[HSE] monoclinic hafnium oxide (space group P2₁/c), copper-nitrogen pair (Cuᵢ–N_O), charge +1, spin 1/2, on the O site with 3 Hf at a mean 2.08 Å, about C1 symmetry, nucleus: O with 1 Cu at 1.95 Å and 3 Hf at 2.15 to 2.19 Å, 1.95 Å from the atom with the most spin, mean of 2 alike: p-projected spin magnetization within the atom's PAW sphere = 0.084 electrons